Computed values

AlTiN2 (space group I4_1/amd), Ar bound to the Al vacancy, Ar coordinated by 6 N + 3 Ti + 5 Al, one Ti relocated to an Al site by r2SCAN meta-GGA → shortest Ar-N distance 2.33 Å, shortest Ar-Ti distance 2.76 Å, shortest Ar-Al distance 2.84 Å, distance of Ar from the nearest ideal Ti site (a vacated one) 0.19 Å